Calculated properties

Calculations on monoclinic ordered SnGe0.5Si1.5N4 (space group Pm) (sheared by +0.75% between the [010] and [100] axes) with PBE yield an electron band mass of 0.32 m0.

With PBE+U, we obtain for cubic SnZrMg4O8 (space group F-43m) an electron band mass of 0.32 m0.

With TPSS, we obtain for tetragonal perovskite barium metatitanate (under uniaxial strain of +1% in the [001] direction, other dimensions fixed) (remark: doubtful) an electron band mass of 0.67 m0. Experimentally, BaTiO3 (P4mm) has an electron mass of 6.5 m_e (n-type).

Calculations on Ba2BiSbO6 (space group Fm-3m) (+2.4% biaxial strain in the (001) plane, other dimensions held) with GLLB-SC yield an electron band mass of 0.36 m0.

With PBE, we obtain for TiSnPt2S8 (space group C2/m) (+3.6% biaxial strain in the (001) plane) an electron band mass of 0.44 m0.

With PBE, we obtain for tetragonal ordered Hf0.5Zr0.5GeO4 (space group I-4) ((001)-plane biaxial strain: +3%, cell clamped out of plane) an electron band mass of 0.81 m0.

Calculations on monoclinic ordered Hf0.5Zr0.5O2 (space group P21) ((010)-plane biaxial strain: +1.2%) with PBEsol yield an electron band mass of 1.62 m0.

With LDA, we obtain for orthorhombic ordered Zr0.25Ti0.75O2 (space group C222) (uniaxially strained by -3% along [001]) an electron band mass of 0.62 m0.

Calculations on tetragonal ordered Ba0.5Sr0.5ZrO3 (space group P4/mmm) (uniaxially strained by +1.6% along [001]) with r²SCAN yield an electron band mass of 0.52 m0.

With rev-vdW-DF2, we obtain for orthorhombic ordered CrCl1.5I1.5 (space group Amm2) (remark: doubtful) an electron band mass of 1.21 m0.

Calculations on rhombohedral ordered YIn0.5Ga0.5O3 (space group R3) with r²SCAN yield an electron band mass of 0.37 m0.

With LDA, we obtain for Na2SeO3 (space group P321) an electron band mass of 1.15 m0.

Calculations on an isolated sheet of GeBiSbTe4 (strained -0.5% along both in-plane axes) with PBEsol yield an electron band mass of 0.09 m0.

Calculations on a sheet of Hf3ZrSe8 (+3% uniaxial strain along a shortest lattice vector) with r²SCAN yield an electron band mass of 0.37 m0.

With PBEsol, we obtain for hexagonal ordered K0.5Li0.5S (space group P63/mmc) an electron band mass of 0.75 m0.

With r²SCAN, we obtain for hexagonal ordered InGa0.5Al0.5S3 (space group P-6m2) an electron band mass of 0.15 m0.

With PBEsol, we obtain for orthorhombic CuK2As (space group Cmcm) ((001)-plane biaxial strain: -2.25%) an electron band mass of 0.28 m0.

Calculations on Hf3ZrO8 (space group Cmmm) (at 10 GPa) with PBEsol (remark: doubtful) yield an electron band mass of 0.83 m0.

Calculations on trigonal TiZrHfPb3O9 (space group P3m1) ((0001)-plane biaxial strain: -1%) with revPBE yield an electron band mass of 1.34 m0.

With r²SCAN, we obtain for monoclinic ordered Ge1.5Si1.5N4 (space group Cc) ((001)-plane biaxial strain: +1.5%, cell clamped out of plane) an electron band mass of 0.35 m0.

With LDA, we obtain for orthorhombic Al3PAsSb (space group Imm2) (remark: doubtful) an electron band mass of 0.33 m0.

With vdW-DF-cx, we obtain for orthorhombic ordered Hf0.25Ti0.75O2 (space group Pmm2) (remark: doubtful) an electron band mass of 7.78 m0.

Calculations on monoclinic HfY2SiO7 (space group Cm) (under uniaxial strain of +1% in the [001] direction, other dimensions fixed) with LDA yield an electron band mass of 0.48 m0.

With GFN1-xTB (tight binding), we obtain for monoclinic ordered MoS0.75SeTe0.25 (space group Cm) (uniaxially strained by +1.6% along [010]) an electron band mass of 0.78 m0.

Calculations on orthorhombic AsTaO4 (space group Cmmm) with PBE yield an electron band mass of 0.39 m0.

With RPBE, we obtain for tetragonal B2PN (space group P-4m2) an electron band mass of 0.31 m0.

With PBEsol, we obtain for tetragonal strontium tin oxide (space group I4/mcm) ((100)-plane biaxial strain: -3%) an electron band mass of 0.30 m0.

With r2SCAN+rVV10, we obtain for tetragonal SnMgS2 (space group P4/nmm) an electron band mass of 0.60 m0.

With GLLB-SC, we obtain for trigonal AlIn2P3 (space group P3m1) (under uniaxial strain of +1.6% in the [0001] direction, other dimensions fixed) an electron band mass of 0.12 m0.

With vdW-DF-cx, we obtain for monoclinic ordered Cd2Sb3I0.5Cl0.5 (space group C2) an electron band mass of 0.26 m0.

With LDA, we obtain for AlGaO3 (space group R-3) (+3% biaxial strain in the (0001) plane, other dimensions held) an electron band mass of 0.29 m0.

Calculations on rhombohedral lanthanum aluminium oxide (space group R-3c) ((11-20)-plane biaxial strain: +3%, cell clamped out of plane) with LDA yield an electron band mass of 0.61 m0.